Computed values

In3Te2 (R-3m)
functional: G0W0 from r2SCAN
narrowing of the bands at the Fermi level by G0W0 from r2SCAN: -2 %
occupied bandwidth by G0W0 from r2SCAN: 7.54 eV
quasiparticle weight Z at the Fermi level by G0W0 from r2SCAN: 0.693

chalcopyrite AgGaSe2 (No. 122), temperature: 900, bands: hse06, doping: 19
functional: r2SCAN's bands fitted to HSE06's (with spin-orbit coupling)
band gap of the bands used, in HSE06 with spin-orbit coupling, negative for an overlap: 1.35 eV

TmTe5(0 1 0) surface (No. 63)
functional: r2SCAN+rVV10
surface energy: 0.1 J/m2

Ho6Tl2C (Fm-3m), (331) surface
functional: r2SCAN
work function: 3.3 eV

K2S3(1 1 2) surface (No. 36)
functional: r2SCAN+rVV10
surface energy: 0.3 J/m2

wurtzite-stannite Cu2MgSiS4
functional: Boltzmann equation in r2SCAN
share of the lattice thermal conductivity that is tunnelling between modes at 300 K by the Boltzmann equation in r2SCAN: 3.72 %
ratio of the best direction's lattice thermal conductivity to the worst's at 300 K by the Boltzmann equation in r2SCAN: 1.28
lattice thermal conductivity in its worst direction at 300 K by the Boltzmann equation in r2SCAN: 4.15 W/(m K)
mean width of the phonons, as a share of their frequency, at 300 K by the Boltzmann equation in r2SCAN: 2.71 %
mean lattice thermal conductivity at 300 K by the Boltzmann equation in r2SCAN: 4.80 W/(m K)

Na3SbO4 (P2/c)
functional: DD-r2SCANH with spin-orbit coupling
calculated band gap: 6.1 eV

Y2MgPd2 (No. 127)
functional: r2SCAN with the coupling to phonons
Sommerfeld coefficient γ in r2SCAN, with any correction for spin-orbit coupling: 11.18 mJ/(mol K²)

Fe5GaGe2 (No. 139)
functional: G0W0 from PBEsol
lifetime of electrons at 2 eV by G0W0 from PBEsol: 2.2 fs
inelastic mean free path of electrons at 2 eV by G0W0 from PBEsol: 0.9 nm
inelastic mean free path of electrons at 5 eV by G0W0 from PBEsol: 1.1 nm
lifetime of holes at 2 eV by G0W0 from PBEsol: 2.9 fs
inelastic mean free path of holes at 2 eV by G0W0 from PBEsol: 0.4 nm
ratio of majority to minority electrons' paths at 2 eV by G0W0 from PBEsol: 12.6

Y2Ge2O7 (P21/m)
functional: r2SCAN
density: 4.79 g/cm³
energy above competing phases: 43 meV/atom
cohesive energy: 6.07 eV/atom

TlV3O8 (No. 11)
functional: r2SCAN
Debye mean of the sound speeds: 1.77 km/s
highest sound speed in any direction: 4.55 km/s
lowest sound speed in any direction: 0.66 km/s
acoustic impedance of a polycrystal: 16.0 MRayl
least lattice thermal conductivity at 300 K by Cahill's model: 0.63 W/(m K)

Y3In5 (No. 63)
functional: anisotropic Eliashberg theory in PBEsol
superconducting temperature by anisotropic Eliashberg theory: 0.1 K